Calculated properties

Task: estimate the r²SCAN result for cubic CaY₃Se₃ [Pm3̄m, No. 221].
Answer: net magnetic moment μ 0.00 Bohr magnetons per atom

Task: estimate the r2SCAN+rVV10 result for LaZrAs [I4/mmm] (remark: the magnetic order is undecided).
Answer: net magnetic moment μ 0.00 Bohr magnetons per atom

Task: estimate the r²SCAN result for ThTiO4 [P21/c].
Answer: net magnetic moment μ 0.00 Bohr magnetons per atom

Q: What does r²SCAN give for Lu3RuRhIn4 [P-6]?
A: The net magnetic moment μ is 0.00 Bohr magnetons per atom.

Task: estimate the r²SCAN result for tetragonal Sr₃CdTiN₄ [P4/nmm, No. 129].
Answer: net magnetic moment μ 0.00 Bohr magnetons per atom

Q: What does r²SCAN give for tetragonal Li₂CoOS [P4/mmm, No. 123]?
A: The net magnetic moment μ is 0.00 Bohr magnetons per atom.

Q: What does r²SCAN give for orthorhombic NiSbAs [Pmn2₁, No. 31]?
A: The net magnetic moment μ is 0.00 Bohr magnetons per atom.

Task: estimate the r2SCAN+rVV10 result for Pt3RhTe6 [R3m].
Answer: net magnetic moment μ 0.00 Bohr magnetons per atom

Task: estimate the r2SCAN+U result for monoclinic Cd₂VO₃(PO₄) [Cm, No. 8].
Answer: net magnetic moment μ 0.00 Bohr magnetons per atom

Task: estimate the r2SCAN+rVV10 result for HfTi2N3Cl3 [Aea2].
Answer: net magnetic moment μ 0.00 Bohr magnetons per atom

Task: estimate the r2SCAN+U result for ZnNi2(BO3)2 [Pnnm].
Answer: net magnetic moment μ 0.00 Bohr magnetons per atom

Q: What does r²SCAN give for hexagonal Cs₄Pd₃Pt₂ [P6₃/mmc, No. 194]?
A: The net magnetic moment μ is 0.21 Bohr magnetons per atom.

Task: estimate the GGA-PBE result for tetragonal LiY₂Sn₂ [P4/mbm, No. 127].
Answer: net magnetic moment μ 0.00 Bohr magnetons per atom

Task: estimate the r²SCAN result for Mn2CoGe2 [I4/mmm].
Answer: net magnetic moment μ 0.00 Bohr magnetons per atom

Q: What does GGA-PBE give for tetragonal LaRhAl₄Si₂ [P4/mmm, No. 123]?
A: The net magnetic moment μ is 0.00 Bohr magnetons per atom.

Q: What does r2SCAN+U give for monoclinic K₄Ni₃FeO₈ [P2, No. 3] (remark: the magnetic order is undecided)?
A: The net magnetic moment μ is 0.12 Bohr magnetons per atom.

Task: estimate the r²SCAN result for trigonal Li₂TiSe₂ [P3̄m1, No. 164].
Answer: net magnetic moment μ 0.00 Bohr magnetons per atom

Q: What does r2SCAN+rVV10 give for trigonal Hf₂NF₂ [P3̄m1, No. 164]?
A: The net magnetic moment μ is 0.00 Bohr magnetons per atom.

Q: What does GGA-PBE give for tetragonal Zr₂MnCo₄Al [I4₁/amd, No. 141]?
A: The net magnetic moment μ is 0.77 Bohr magnetons per atom.

Q: What does r²SCAN give for Ti5CuP2 [Cmcm]?
A: The net magnetic moment μ is 0.00 Bohr magnetons per atom.

Task: estimate the GGA-PBE result for hexagonal PrGa₂ [P6/mmm, No. 191] (remark: 4f moments left out).
Answer: net magnetic moment μ 0.00 Bohr magnetons per atom

Q: What does r2SCAN+rVV10 give for monoclinic TlAs [P2₁/c, No. 14]?
A: The net magnetic moment μ is 0.00 Bohr magnetons per atom.

Task: estimate the r2SCAN+rVV10 result for KCaBi [P4/nmm].
Answer: net magnetic moment μ 0.00 Bohr magnetons per atom

Task: estimate the r²SCAN result for monoclinic Cd₂Cr₃RhTe₈ [C2/c, No. 15].
Answer: net magnetic moment μ 0.64 Bohr magnetons per atom